Computed values

Crystal & Space group & System & Functional & Remark & Result \\
\hline
Co$_{2}$Ge$_{3}$O$_{8}$(001) & #31 & - & DFT (r2SCAN) & may be polar & surface energy 0.84 J/m² \\
Ag2SnSeS2 & Cmc21 & - & r2SCAN+rVV10 & - & net magnetic moment μ 0.00 Bohr magnetons per atom \\
CrSbO4 & I41md & temperature: 300, mass of: Sb, mass: 180.9 & Boltzmann equation in r2SCAN, with Sb's mass set to 180.9 & - & average phonon linewidth-to-frequency ratio at 300 K from the r2SCAN Boltzmann transport equation with the mass of one element modified 0.63 %; off-diagonal share of the phonon thermal conductivity at 300 K from r2SCAN Boltzmann transport with one atomic species assigned a different mass 1.14 %; 4-phonon to total scattering rate ratio τ$_{4ph}$⁻¹/τ$_{tot}$⁻¹ for heat-carrying modes with one element's mass rescaled (phonon BTE, r2SCAN, 300 K) 2.2 %; mean free path above which phonons carry half of the heat at 300 K (Boltzmann transport equation, r²SCAN, altered mass for one element) 146.9 nm \\
SrBi$_{2}$ & #12 & - & r2SCAN+rVV10 & - & net magnetic moment μ 0.00 Bohr magnetons per atom \\